First-principles data

Calculations on the reaction O-H* + Hf(MeCp)2Me2 → O-Hf(MeCp)Me2* + MeCpH (Hf(MeCp)2Me2 = dimethylbis(methylcyclopentadienyl)hafnium) at a full inhibitor layer of acetylacetone (enol) (bound by Hacac + OH* → C5H7O2* + H2O; 3.3 per nm²) on amorphous HfO₂ surface bearing 6.7 OH groups per nm² (10 Pa gas pressure, 1.19 nm² cell) with transition-state theory on rev-vdW-DF2//r²SCAN+rVV10 (remark: not checked against measurements; from a constrained structure, not a true saddle; one patch of a glass that a learned potential made; with estimated vibrations) yield a log10 of the rate constant of the reaction from the adsorbed state in s⁻¹ (250 °C) of -34.7.

With transition-state theory on ωB97M-V//r²SCAN+rVV10, we obtain for the reaction Ru(tmm)(CO)3 → Ru(tmm)(CO)2* + CO (Ru(tmm)(CO)3 = tricarbonyl(trimethylenemethane)ruthenium) at a full inhibitor layer of bis(dimethylamino)dimethylsilane (bound by SiMe2(NMe2)2 + H* → SiC4H12N* + C2H7N; 0.7 per nm²) on methylated amorphous SiO2 (a model of SiOCH), with 2.8 Si-CH3 and 1.4 OH per nm² (1.45 nm² cell, gas at 10 Pa) (remark: not checked against measurements; a spectator ligand has slipped on or left its metal; from a constrained structure, not a true saddle; one patch of a glass that a learned potential made; the constraint may raise the top; the slab may have a lower form; the true top may be higher; with estimated vibrations) a log10 of the rate constant of the reaction from the adsorbed state in s⁻¹ (250 °C) of -8.1.